According to GGA-PBEsol, V_{Ag}^{0} in AgIrSc2 [No. 225] (32-atom supercell, referenced to the pure elements) has a formation energy of 0.51 eV.
According to HSE, V_{Ag}^{0} (4-fold site) in AgCl3Cs [No. 139] (40-atom supercell, referenced to the pure elements) (remark: doubtful: it includes the strain energy of another functional's geometry) has a formation energy of 1.78 eV.
At the GGA-PBEsol level, V_{Ta}^{0} in HfSi2Ta2 [No. 127] (30-atom supercell, referenced to the pure elements) shows a formation energy of 2.99 eV.
At the TM level, V_{Mg}^{0} in MgRh2Si [No. 63] (24-atom supercell, referenced to the pure elements) (remark: doubtful: it includes the strain energy of another functional's geometry) shows a formation energy of 3.03 eV.
At the r²SCAN+D3(BJ)-ATM level, Cu_{Sc}^{0} in Cu4P2Sc [No. 136] (28-atom supercell, referenced to the pure elements) (remark: doubtful: it includes the strain energy of another functional's geometry) shows a formation energy of 3.84 eV.
According to mBEEF, Ti_{Mo}^{0} in C4MoTi3 [No. 166] (32-atom supercell, referenced to the pure elements) (remark: doubtful: it includes the strain energy of another functional's geometry) has a formation energy of -2.21 eV.
At the r²SCAN level, a neutral Mg vacancy (site 1 of 2) in Mg4AgIn5 [P4/mmm] (40-atom cell, from the pure elements) shows a formation energy of 0.52 eV.
At the GGA-PBEsol level, V_{Ba}^{0} (4-fold site) in Ba5F2N4Ta [No. 38] (36-atom supercell, referenced to the pure elements) shows a formation energy of 0.78 eV.